First-principles data

α-cristobalite SiO2(101) with 4.9 single silanols per nm², surface O atom (bonded to Si, and to Sb of the adsorbate; 0.4 Å below the adsorbate-free surface's top heavy atom) beside the adsorbed product of the step O-H* + SbI3 → O-SbI2* + HI, coverage 0.61 per nm² by r2SCAN ΔSCF on r2SCAN+rVV10 geometries (remark: its lab check passed, but had no case like this; the product may have lower forms; less sure, as electrons probably drifted into a level that the hole pulls down) -> O 1s BE (vs. E_vac of the adsorbate-free surface, one-point calibration to experiment) 536.97 eV, O 1s binding energy shift relative to the substrate peak -1.00 eV, final-state (screening) contribution to the O 1s binding energy shift from the substrate line -0.84 eV
gas-phase conversion of WO(CH3O)Cl3 to WO(CH3O)2Cl2 via protonolysis by CH3OH with release of HCl by transition-state theory with Eckart tunneling on ωB97M-V//ωB97X-D3(BJ) (remark: this method missed its lab check on rates; overstated, as the saddle lies below the reactants) -> log10 of the high-pressure-limit rate constant (cm³ molecule⁻¹ s⁻¹) at 100 °C -13.6, log10 of the high-pressure-limit rate constant (cm³ molecule⁻¹ s⁻¹) at 200 °C -13.8, log10 of the high-pressure-limit rate constant (cm³ molecule⁻¹ s⁻¹) at 300 °C -13.9, log10 of the high-pressure-limit rate constant (cm³ molecule⁻¹ s⁻¹) at 400 °C -13.9
heavily tin-doped BAs (F-43m, 2.3×10²¹ dopant atoms/cm³ on 6.25% of the boron sites), periodically doped with neutral impurities, r2SCAN cell parameters from before doping, excluding SOC by TASK on r2SCAN geometries (remark: the same calculation in HSE06 missed its lab check) -> optical effective mass of electrons m*_opt 0.393 m0, unscreened plasma frequency 2.83 eV
perovskite CaTiO3 with 1 K for Ca and 1 Nb for Ti in 8 formula units, one quasi-random cell, stress-free, space group P1, pseudocubic axes a ≤ b ≤ c by LDA (remark: not checked against measurements) -> a 3.785 Å, b-axis lattice constant 3.790 Å, c lattice parameter 3.799 Å, V/f.u. 54.51 Å3
single Ag adatom on uncoated GaAs(110) by r2SCAN+rVV10 -> closest As separation at the diffusion saddle point (lowest-barrier hop) 2.67 Å, Δz from the clean surface's topmost atom, at the saddle point of the hop with the lowest activation energy 0.33 Å, Bader partial charge at the lowest-barrier hop's transition state 0.14 e, absolute value of the Hirshfeld-projected spin moment on the adatom, easiest-hop TS 0.12 μB
wurtzite-structure AlN containing 8.33 at.% zinc and 8.33 at.% titanium relative to total cations, biaxially strained (-3%) (0001) film, single Al40Zn4Ti4N48 SQS, coherent polarization reversal through the layered hexagonal phase by r²SCAN (remark: not checked against measurements) -> polarisation switching barrier 597.8 meV per formula unit, relative energy of the reversed state (initial state = 0, dopants not redistributed) 4.5 meV per formula unit, spontaneous polarization P_s (half the switched charge along c) 145.5 μC cm⁻²
wurtzite CdS [P63mc], Ir on Cd's site by DD-RSH-CAM (remark: spin-orbit coupling matters here, and is left out; less sure for a partly filled d or f shell; a charge may not be stable) -> ε(+3/+2) − E_v 0.18 eV, E_c − ε(+3/+2) 2.63 eV
fluorinated wurtzite ZnO(10-10), with 11.9 F per nm², ligand transfer F* + CH3COCl → Cl* + CH3COF, which hands Cl to a top Zn atom (originally bonded to 4 F and 1 O), 1.34 nm² cell by r2SCAN+rVV10 (remark: this method missed its lab check on barriers; a higher saddle may lie on the way; the barrier may be largely the molecule's release from another site; the surface is metastable, as it has a lower form) -> saddle-point energy relative to the separated reactants -0.58 eV, transition-state energy relative to the adsorbed products 0.54 eV